At the PBEsol on r²SCAN+rVV10 geometries level, a free-standing (001) film of 6 cation layers cut from monoclinic (P21/c) ZrO2 (2×1 cell, bare, doped with 1 Be for Zr and 1 O vacancy per 54 Å² cell, dopants in the second cation layer) (remark: not checked against measurements) shows a solution energy per Be, taking up wurtzite BeO and giving off monoclinic ZrO₂ of 1.685 eV per Be and a vacuum-level offset of the doped film minus that of the undoped film (dopant-side face relative to the opposite face) of -0.05 eV.

According to r²SCAN+rVV10, a free-standing (0001) film of 7 cation layers cut from wurtzite (P63mc) ZnO (2×2 cell, with 2 × (OH⁻ added on the positive face and H⁺ added on the negative face), doped with 1 Be for Zn per 36 Å² cell, dopants in the outermost cation layer at the polarization's negative face) (remark: not checked against measurements) has a solution energy (taking up wurtzite BeO and giving off wurtzite ZnO) of 0.378 eV per Be.